First-principles data

## Cu2InGaO4 (space group P-3m1)
GGA-PBEsol results
remark: doubtful
average high-frequency dielectric constant: 5.820
long-wavelength index of refraction (isotropic average): 2.412

## GaAl4Sb5 (space group Imm2), (100) in-plane biaxial strain of +1.5%, no out-of-plane cell relaxation
GGA-PBEsol results
remark: doubtful
average high-frequency dielectric constant: 13.66
long-wavelength index of refraction (isotropic average): 3.697